First-principles data

crystal  case  method  remark  result
interstitial Cl in a-InGaZnO4 at a reduced density of 5.53 g/cm³  mean over sites  HISS  a learned potential made the glass; not checked against measurements; a lower hop is often missed; one hop doesn't show how mobile it is  lowest barrier to a single site-to-site hop of Cl, q = -1 1.07 eV
F_O defect in a-In-Ga-O (In/Ga = 2/1)  mean over 5 sites with 2 In + 1 Ga around the defect's anion  HSE06  a learned potential made the glass; not checked against measurements; a lower hop is often missed; one hop doesn't show how mobile it is; the sites that gave a value needn't be typical  lowest barrier to a single site-to-site hop of F, q = +1 1.94 eV